Relaxed structures from a DFT study of the reaction O-H* + La(iPrCp)3 → O-La(iPrCp)2* + iPrCpH (first ligand exchange) on hydroxylated hexagonal La2O3(0001), with 10.0 OH per nm²

They can include metastable forms and reference structures, such as a clean host or a free molecule. Learned potentials proposed many of the starting structures, and made any amorphous part.

A slab (C16H33La37O60), relaxed in r2SCAN+rVV10 with the first 45 atoms held:
146
Lattice="11.7859 0 0 -5.893 10.2069 0 0 0 32.5" pbc="T T F"
O 1.963 1.134 6
O 5.891 1.134 6
O 9.82 1.134 6
O -0.001 4.536 6
O 3.927 4.536 6
O 7.856 4.536 6
O -1.966 7.938 6
O 1.963 7.938 6
O 5.891 7.938 6
La -0.001 2.267 6.603
La 3.928 2.267 6.603
La 7.856 2.267 6.603
La -1.965 5.67 6.603
La 1.963 5.67 6.603
La 5.892 5.67 6.603
La -3.93 9.072 6.603
La -0.001 9.072 6.603
La 3.928 9.072 6.603
O 3.926 0 8.106
O 7.855 0 8.106
O 11.784 0 8.106
O 1.962 3.402 8.106
O 5.891 3.402 8.106
O 9.82 3.402 8.106
O -0.002 6.805 8.106
O 3.926 6.805 8.106
O 7.855 6.805 8.106
La 1.96 1.131 9.585
La 5.888 1.131 9.585
La 9.817 1.131 9.585
La -0.005 4.533 9.585
La 3.924 4.533 9.585
La 7.853 4.533 9.585
La -1.969 7.936 9.585
La 1.96 7.936 9.585
La 5.888 7.936 9.585
O -0.004 2.265 10.241
O 3.924 2.265 10.241
O 7.853 2.265 10.241
O -1.968 5.668 10.241
O 1.96 5.668 10.241
O 5.889 5.668 10.241
O -3.933 9.07 10.241
O -0.004 9.07 10.241
O 3.924 9.07 10.241
O 5.884 1.025 12.006
O 1.893 1.177 12.025
O 9.883 1.192 12.042
O 5.881 7.954 11.958
O 3.99 4.556 12.104
O 7.786 4.58 12.085
O -0.006 4.561 12.215
O -1.92 7.871 12.169
O 1.939 7.893 12.153
La 3.922 2.197 12.668
La 7.843 2.215 12.689
La 2.044 5.617 12.748
La 5.884 5.797 12.732
La -3.99 9.112 12.72
La 0.006 9.058 12.675
La 3.983 9.129 12.747
La -0.005 2.254 12.808
La -2.049 5.601 12.771
O 5.845 2.703 14.248
O 5.965 9.997 14.202
O 2.547 3.145 14.313
O 9.169 3.271 14.322
O -4.051 7.222 14.311
O 4.097 7.259 14.289
O 3.583 0.081 14.423
O 8.146 0.254 14.408
H 5.911 3.601 14.665
O 0.018 8.661 15.045
O 1.769 5.749 15.112
O 5.893 5.15 15.189
O -1.667 5.872 15.197
O -0.07 2.503 15.367
La 1.894 1.36 15.717
La -2.161 8.068 15.736
La 5.913 0.74 15.806
La 9.717 1.455 15.821
La 3.731 4.527 15.84
La 5.875 7.799 15.761
La 8.084 4.685 15.863
La 2.149 7.951 15.869
La 0.05 4.809 16.397
O 4.191 2.207 16.735
O 7.479 2.401 16.745
O 4.282 9.423 16.76
O -4.136 9.446 16.889
O 3.97 6.556 17.169
O 7.808 6.694 17.233
O 1.9 3.516 17.397
O -1.924 3.698 17.416
O 0.573 6.919 17.47
O 1.484 9.743 17.489
O -1.345 9.585 17.612
H 4.062 2.173 17.688
H 7.576 2.26 17.697
H -4.225 9.019 17.746
H 4.035 9.392 17.695
H -2.224 9.889 17.863
H 7.898 0.095 18.094
H 3.897 6.647 18.123
H 7.851 6.686 18.194
H 2.039 3.48 18.347
H 9.602 3.552 18.33
H 0.047 0.164 18.718
H -2.094 5.785 18.947
H 5.182 7.947 18.937
La 0.17 8.367 19.054
H 9.873 1.742 19.192
H -0.057 4.363 19.612
H 1.918 5.83 19.584
C 9.159 1.076 19.663
H 7.286 2.301 19.737
C 0.163 0.143 19.807
C -1.777 6.398 19.782
H -3.222 8.108 19.773
C 7.808 1.377 19.961
C 5.158 8.023 20.029
H -4.735 9.956 20.035
H 0.118 1.17 20.172
C -2.356 7.621 20.203
C 3.585 10.025 20.225
H 4.343 7.394 20.397
H 6.098 7.614 20.413
H 2.316 4.358 20.483
C 0.199 4.89 20.543
C 1.687 5.254 20.487
C 4.977 9.483 20.452
C -0.679 6.111 20.621
C 7.279 0.299 20.692
C 2.407 9.531 20.837
H 6.301 0.269 21.162
C -1.622 8.087 21.314
H 1.974 5.841 21.364
H 2.355 8.656 21.476
H 5.147 9.515 21.537
C -0.584 7.162 21.566
H 0.554 3.047 21.652
H -1.121 3.62 21.717
C -0.078 3.938 21.71
H -1.827 8.982 21.884
H 0.136 7.234 22.371
H 0.128 4.436 22.66

A slab (C16H33La37O60), relaxed in r2SCAN+rVV10 with the first 45 atoms held:
146
Lattice="11.7859 0 0 -5.893 10.2069 0 0 0 32.5" pbc="T T F"
O 1.963 1.134 6
O 5.892 1.134 6
O 9.82 1.134 6
O -0.001 4.536 6
O 3.927 4.536 6
O 7.856 4.536 6
O -1.966 7.938 6
O 1.963 7.938 6
O 5.892 7.938 6
La -0.001 2.267 6.603
La 3.928 2.267 6.603
La 7.856 2.267 6.603
La -1.965 5.67 6.603
La 1.963 5.67 6.603
La 5.892 5.67 6.603
La -3.93 9.072 6.603
La -0.001 9.072 6.603
La 3.928 9.072 6.603
O 3.926 0 8.106
O 7.855 0 8.106
O 11.784 0 8.106
O 1.962 3.402 8.106
O 5.891 3.402 8.106
O 9.82 3.402 8.106
O -0.002 6.805 8.106
O 3.926 6.805 8.106
O 7.855 6.805 8.106
La 1.96 1.131 9.585
La 5.888 1.131 9.585
La 9.817 1.131 9.585
La -0.005 4.533 9.585
La 3.924 4.533 9.585
La 7.853 4.533 9.585
La -1.969 7.936 9.585
La 1.96 7.936 9.585
La 5.888 7.936 9.585
O -0.004 2.265 10.241
O 3.924 2.265 10.241
O 7.853 2.265 10.241
O -1.968 5.668 10.241
O 1.96 5.668 10.241
O 5.889 5.668 10.241
O -3.933 9.07 10.241
O -0.004 9.07 10.241
O 3.924 9.07 10.241
O 5.869 1.047 12.008
O 1.892 1.15 12.033
O 9.89 1.186 12.046
O 5.885 7.936 11.963
O 3.967 4.569 12.123
O 7.772 4.57 12.072
O -1.893 7.871 12.12
O 1.948 7.918 12.124
O -0.001 4.561 12.259
La 3.894 2.212 12.676
La 7.844 2.219 12.69
La -2.068 5.624 12.742
La 5.886 5.782 12.73
La -3.944 9.059 12.728
La 0.008 9.079 12.676
La 3.988 9.12 12.747
La 0.005 2.252 12.795
La 2.037 5.658 12.756
O 5.816 2.751 14.223
O -5.674 9.864 14.247
O 2.395 3.17 14.294
O 9.163 3.284 14.341
O -4.012 7.117 14.308
O 4.062 7.334 14.326
O 3.629 0.078 14.394
O 8.129 0.276 14.386
H 5.888 3.632 14.674
O 0.071 8.679 15.037
O 1.772 5.838 15.139
O -1.62 5.866 15.101
O 5.853 5.177 15.204
O -0.141 2.325 15.358
La 1.862 1.198 15.636
La 5.906 7.81 15.733
La 5.898 0.777 15.797
La 3.678 4.535 15.832
La 8.075 4.765 15.806
La 9.56 1.452 15.899
La -1.989 7.995 15.893
La 2.132 8.032 15.968
La 0.037 4.6 16.105
O 4.033 2.173 16.655
O 7.364 2.572 16.712
O 4.341 9.459 16.731
O -4.068 9.407 16.944
O 3.989 6.576 17.169
O -3.858 6.708 17.325
O 0.032 6.943 17.293
O -1.896 3.678 17.358
O 1.588 9.999 17.428
O 1.888 3.769 17.469
H 3.896 2.202 17.607
H 7.432 2.331 17.643
H 3.993 9.411 17.629
H -4.069 8.787 17.683
O -1.273 9.646 17.655
H -2.121 10.054 17.862
H 4.059 6.507 18.125
H 0.066 6.788 18.242
H 9.642 3.69 18.286
H 7.944 6.504 18.265
H 1.994 3.688 18.421
H 5.591 2.804 18.627
H 2.177 6.482 18.972
H 4.289 8.177 18.985
H 7.222 4.409 19.066
La 0.502 9.607 19.308
C 5.579 2.209 19.531
H 8.574 2.361 19.536
H 3.495 1.399 19.59
H 9.779 0.304 19.813
C 1.928 7.09 19.834
H 8.719 4.82 19.933
H 5.583 10.022 19.932
C 4.478 1.483 20.038
C 7.763 4.289 20.009
C 4.184 8.365 20.059
C 4.577 9.819 20.308
C 7.978 2.809 20.352
H -0.097 6.32 20.393
H 6.192 7.6 20.439
C 2.762 8.057 20.443
C 6.652 2.093 20.453
H 4.915 6.372 20.559
C 0.723 7.005 20.576
H 7.17 4.768 20.791
C 5.163 7.416 20.765
C 4.863 0.905 21.263
H 4.567 10.05 21.376
C 6.2 1.281 21.518
H 9.776 3.17 21.51
C 8.804 2.685 21.628
C 0.811 7.919 21.647
C 2.061 8.567 21.562
H 5.116 7.558 21.848
H 4.239 0.302 21.908
H 8.979 1.642 21.892
H 2.431 9.309 22.255
H 6.765 1.014 22.397
H 0.058 8.09 22.403
H 8.284 3.162 22.463

A slab (C16H33La37O60), relaxed in r2SCAN+rVV10 with the first 45 atoms held:
146
Lattice="11.7859 0 0 -5.893 10.2069 0 0 0 32.5" pbc="T T F"
O 1.963 1.134 6
O 5.892 1.134 6
O 9.82 1.134 6
O -0.001 4.536 6
O 3.927 4.536 6
O 7.856 4.536 6
O -1.966 7.938 6
O 1.963 7.938 6
O 5.892 7.938 6
La -0.001 2.267 6.603
La 3.928 2.267 6.603
La 7.856 2.267 6.603
La -1.965 5.67 6.603
La 1.963 5.67 6.603
La 5.892 5.67 6.603
La -3.93 9.072 6.603
La -0.001 9.072 6.603
La 3.928 9.072 6.603
O 3.926 0 8.106
O 7.855 0 8.106
O 11.784 0 8.106
O 1.962 3.402 8.106
O 5.891 3.402 8.106
O 9.82 3.402 8.106
O -0.002 6.805 8.106
O 3.926 6.805 8.106
O 7.855 6.805 8.106
La 1.96 1.131 9.585
La 5.888 1.131 9.585
La 9.817 1.131 9.585
La -0.005 4.533 9.585
La 3.924 4.533 9.585
La 7.853 4.533 9.585
La -1.969 7.936 9.585
La 1.96 7.936 9.585
La 5.888 7.936 9.585
O -0.004 2.265 10.241
O 3.924 2.265 10.241
O 7.853 2.265 10.241
O -1.968 5.668 10.241
O 1.96 5.668 10.241
O 5.889 5.668 10.241
O -3.933 9.07 10.241
O -0.004 9.07 10.241
O 3.924 9.07 10.241
O 5.899 7.963 11.949
O 5.899 1.017 12.001
O 1.915 1.178 12.04
O 9.862 1.191 12.013
O 3.984 4.584 12.081
O 7.772 4.552 12.094
O -1.94 7.889 12.15
O 1.913 7.875 12.173
O 0.005 4.573 12.267
La 3.943 2.221 12.69
La 7.84 2.212 12.653
La -2.072 5.617 12.748
La 5.888 5.811 12.748
La -3.986 9.111 12.722
La -0.019 9.053 12.7
La 3.989 9.124 12.708
La -0.002 2.228 12.784
La 2.054 5.607 12.786
O 5.848 10.081 14.116
O -4.102 7.146 14.224
O 3.743 0.186 14.347
O 5.924 2.665 14.257
O 9.222 3.185 14.3
O 2.594 3.282 14.323
O 4.072 7.313 14.313
O 8.197 0.088 14.455
H 5.858 3.575 14.658
O -1.743 5.764 15.123
O 0.039 8.561 15.108
O 5.838 5.096 15.174
O 0.02 2.482 15.33
O 1.725 5.872 15.283
La 2.001 1.275 15.737
La 9.817 1.392 15.704
La 5.878 0.695 15.796
La 8.023 4.572 15.807
La 5.983 7.864 15.796
La -2.2 7.987 15.817
La 2.261 8.07 15.765
La 3.698 4.583 15.937
La -0.025 4.654 16.206
O -4.115 9.347 16.485
O 7.554 2.249 16.727
O 4.223 2.263 16.769
O 4.206 9.532 16.96
O 7.799 6.512 17.197
O 4.068 6.671 17.192
O -1.924 3.584 17.362
O 1.835 3.577 17.446
O -1.395 9.668 17.491
O 1.283 9.604 17.644
H 4.17 2.114 17.72
H 7.689 2.231 17.68
O -0.925 6.774 17.817
H -2.294 9.894 17.76
H 4.479 9.292 17.851
H 2.167 9.869 17.924
H -1.646 6.191 18.09
H 7.76 6.8 18.112
H 4.005 6.689 18.152
H 9.768 3.475 18.312
H 2.012 3.411 18.376
H 1.967 5.836 18.821
H -4.051 8.634 18.882
H 3.16 8.237 19.044
H -0.018 4.253 19.294
La -0.196 8.562 19.325
H 3.096 0.971 19.416
C 1.869 6.525 19.651
C 2.512 7.778 19.776
H 0.639 0.278 19.921
H -1.352 5.141 20.048
H 6.58 6.755 20.034
C -4.108 8.631 19.982
H 5.533 9.015 19.963
C 3.548 0.314 20.152
C -0.528 4.449 20.242
H -3.452 6.56 20.227
C -5.335 9.48 20.341
C 7.479 7.199 20.471
C -2.845 9.253 20.522
H -0.947 3.503 20.597
H 2.105 3.73 20.7
C 1.104 6.308 20.828
C 4.688 0.604 20.929
H 5.27 1.516 20.895
C 2.127 8.355 21.005
C 0.452 5.022 21.263
H 2.456 9.309 21.396
H -5.433 9.574 21.426
C 1.524 3.976 21.595
H 7.357 7.175 21.557
C -2 8.763 21.553
C 1.271 7.438 21.65
C -1 9.729 21.808
H 1.079 3.051 21.97
H -2.118 7.828 22.083
H -0.104 5.236 22.183
H 2.223 4.355 22.341
H 0.831 7.556 22.63
H -0.228 9.663 22.559
